r²SCAN run on amorphous Fe₅₇B₂₇Nb₁₆ (remark: a learned potential made the glass; the density missed its lab check) finished: E = 168.861 GPa, mean coordination by solid-angle shells = 11.885, mean bond length by solid-angle shells = 2.497 Å
r²SCAN run on orthorhombic LaYGaGe in Amm2 finished: ΔE_hull = 54 meV per atom, cohesion energy = 4.55 eV atom⁻¹, density of states at the Fermi level = 0.46 per eV per atom, bare Sommerfeld coefficient = 4.28 mJ/(mol K²)
r²SCAN run on Sc3PtC in Pm-3m finished: carbon electric field gradient (V_zz) = -0.01 ×10²¹ V/m²
r²SCAN + SOC run on monoclinic Sr₂Mn(BO₃)₂ in C2/m finished: m_orb(Mn) for M ∥ [0.39 0.18 1] = 0.002 Bohr magnetons, m_orb(Mn) for M ∥ [1 −0.97 −0.01] = 0.002 Bohr magnetons
r²SCAN+rVV10 with HSE06 band edges run on BiITe on PtSe2 finished: E_c(BiITe) - E_c(PtSe₂) = -0.705 eV
r²SCAN+rVV10 run on monoclinic Ba₆Pd₂I₃Br in C2/m finished: magnetic moment per atom = 0.00 μB/atom
r²SCAN with HSE06 band edges run on Mg2SiO4 in P-3m1, F on O's site, site 6i at 0.19 0.81 0.22, in the growth that favours it most finished: formation energy E_f of the defect with charge +1 for a Fermi level at the top of the valence band = -2.65 eV, formation energy E_f of the defect with charge 0 for a Fermi level at the top of the valence band = 2.65 eV, formation energy E_f of the defect with charge -1 for a Fermi level at the top of the valence band = 7.72 eV
r²SCAN with HSE06 band edges run on zinc oxide (0001)/copper monotelluride interface (remark: this method failed its lab check) finished: n-type Schottky barrier height = -0.16 eV, p-type Schottky barrier height = 2.66 eV
HSE06 + SOC run on triclinic Sr₄ZrN₄ in P-1, p-type transport finished: peak thermoelectric power factor per relaxation time at 900 K = 18 ×10¹⁰ W/(m K² s)
r²SCAN with HSE06 band edges run on tetragonal AlTaO₄ in I4₁md, vacant Ta site (Va_Ta) finished: number of unpaired spins in charge state +3 = 2
r²SCAN + SOC run on orthorhombic Fe₂RhPd₅ in Pbam finished: magnetocrystalline anisotropy constant = 0.11 MJ/m³, magneto-crystalline anisotropy energy E_MCA = 0.040 meV per magnetic atom, anisotropy field B_a = 0.28 T, hardness parameter κ = 0.38, theoretical (BH)_max = 159 kJ/m³
r²SCAN + SOC run on Bi2W2O9 in Pbcn, electrons finished: thermoelectric power at 600 K and a carrier density of 1e+18 cm⁻³ = -646 μV K⁻¹, thermoelectric power at 600 K and a carrier density of 1e+19 cm⁻³ = -448 μV K⁻¹, thermoelectric power at 600 K and a carrier density of 1e+20 cm⁻³ = -252 μV K⁻¹, thermoelectric power at 600 K and a carrier density of 1e+21 cm⁻³ = -94 μV K⁻¹
HSE run on Na3TmBi2Se6 in C2/m (remark: 4f levels left out) finished: theoretical band gap in the presence of spin-orbit coupling = 1.73 eV, theoretical minimum direct band gap with spin-orbit coupling = 2.01 eV
r²SCAN run on trigonal FeSnIrO₆ in P-31c, iridium-193 Mössbauer spectra finished: iridium quadrupole splitting Δ = 1.46 mm/s, iridium electric field gradient (V_zz) = 9.49 ×10²¹ V/m², EFG asymmetry (Ir) = 0.00
r²SCAN + SOC run on monoclinic FeCo₄Ge in C2/m finished: m_orb(Fe) for M ∥ [−0.08 0 1] = 0.050 Bohr magnetons, m_orb(Fe) for M ∥ b = 0.048 Bohr magnetons
r²SCAN run on tetragonal Mn₃Pt₁₂Au in P4/mmm, gold-197 Mössbauer spectra finished: gold quadrupole splitting Δ = 0.39 mm/s, gold electric field gradient (V_zz) = 3.71 ×10²¹ V/m², EFG asymmetry (Au) = 0.00
r²SCAN run on tetragonal SrIrAs in I4₁md finished: iridium electric field gradient (V_zz) = 19.2 ×10²¹ V/m², EFG asymmetry (Ir) = 0.92
r²SCAN+rVV10 run on monoclinic Na₂PaGeTe₄ in P2/m finished: theoretical E_g = 0.71 eV
r²SCAN with HSE06 band edges run on triclinic CaGeO₃ in P-1, Cl-on-O substitution (Cl_O), most favourable growth environment for this defect, position 2i, (x, y, z) = (0.09, 0.1, 0.1) finished: formation energy with the Fermi level at midgap = 1.17 eV
HSE run on triclinic Rb₂KHg₃F₁₂ in P-1 finished: max abs(m) in Hg atomic spheres = 0.36 Bohr magnetons, max abs(m) in F atomic spheres = 0.18 Bohr magnetons
r²SCAN+rVV10 run on trigonal Cs₃KHg₂Cl₈ in P-3m1 finished: mercury electric field gradient (V_zz) = -20.8 ×10²¹ V/m², EFG asymmetry (Hg) = 0.00
r²SCAN with HSE06 band edges run on monoclinic BaSi(PO₄)₂ in C2/m, Nb-on-Si substitution (Nb_Si) finished: (+/0) CTL above the VBM = 3.66 eV, (+/0) CTL below the CBM = 3.74 eV, (0/-) CTL above the VBM = 5.38 eV, (0/-) CTL below the CBM = 2.02 eV, (-/2-) CTL above the VBM = 6.20 eV, (-/2-) CTL below the CBM = 1.19 eV
r²SCAN + SOC run on rhombohedral HgGa₄As₄Se in R3m, p-type transport (remark: The undoped crystal's own electrons and holes change the coefficient by 10 μV/K or more up to 10¹⁸ per cm³ at 600 K and up to 10¹⁹ at 900 K, and the second set's often at heavier doping and lower temperature too. Those values, of which some even have their sign reversed, hang on the gap, and on giving electrons and holes the same relaxation time. r2SCAN usually makes a gap too narrow. HSE06 gives these bands a gap of 0.90 eV) finished: peak thermoelectric power factor per relaxation time at room temperature = 3.4 ×10¹⁰ W/(m K² s), peak thermoelectric power factor per relaxation time at 600 K = 13 ×10¹⁰ W/(m K² s), peak thermoelectric power factor per relaxation time at 900 K = 28 ×10¹⁰ W/(m K² s)
r²SCAN run on tetragonal SrCaAu₂ in P4/mmm finished: gold electric field gradient (V_zz) = -2.02 ×10²¹ V/m², EFG asymmetry (Au) = 0.00, unsigned quadrupole coupling constant (QCC) of Au = 26.7 MHz, max. NQR freq. (Au) = 13.4 MHz